r²SCAN shifted to the HSE06 gap run on orthorhombic F₄RbY (Cmcm, No. 63) finished: static index of refraction (electronic only) = 1.40, high-frequency dielectric constant ε∞ = 1.96, real part of the complex refractive index at 589 nm = 1.41, static electronic birefringence = 0.023, optical anisotropy Δn (589 nm) = 0.024, Abbe coefficient = 94